Calculated properties

* monoclinic Ca3Dy2UN6 (#12): r2SCAN shifted to the HSE06 gap (remark: 4f levels left out) direct absorption onset at α = 1 μm⁻¹ 2.78 eV, computed absorption threshold measured from the band-gap energy 0.08 eV, direct absorption onset at α = 10 μm⁻¹ 3.00 eV, direct optical absorption coefficient α at λ = 589 nm 0.00 per μm, ideal solar cell efficiency for a 0.5 μm thick absorber with direct absorption only 7.3 %
* K2YNb5O15 (Cmmm): r2SCAN shifted to the HSE06 gap direct absorption onset at α = 1 μm⁻¹ 3.90 eV, computed absorption threshold measured from the band-gap energy 0.81 eV, direct absorption onset at α = 10 μm⁻¹ 4.10 eV, direct optical absorption coefficient α at λ = 589 nm 0.00 per μm, ideal solar cell efficiency for a 0.5 μm thick absorber with direct absorption only 0.1 %